Simulation summary

Formula; Symmetry; Method; Electron mean free path λ (300 K) [nm]
NaSnTa₂S₄; P3m1; phonons alone in PBEsol, at 300 K; 7.9
BaBi₃; Pm3̄m; phonons alone in PBEsol, at 300 K; 3.3
Ru₅B₇; P6̄m2; phonons alone in PBEsol, at 300 K; 24.5
BaMgAl₂Si; I4mm; phonons alone in PBEsol, at 300 K; 8.4
Sc₂IrPd; Fm3̄m; phonons alone in PBEsol, at 300 K; 16.5
CaLaMg₂; Fm3̄m; phonons alone in PBEsol, at 300 K; 4.0
LaRhGa₃; Cmcm; phonons alone in PBEsol, at 300 K; 7.7
Zr₃CON; Imm2; phonons alone in PBEsol, at 300 K; 6.1
BaIn2Al2; I4/mmm; phonons alone in PBEsol, at 300 K; 17.0
Hf2Nb4Ag; I4/mmm; phonons alone in PBEsol, at 300 K; 2.6
Ni2AlSi; Fm-3m; phonons alone in PBEsol, at 300 K; 11.2
LiGa₂Al; P4/mmm; phonons alone in PBEsol, at 300 K; 13.1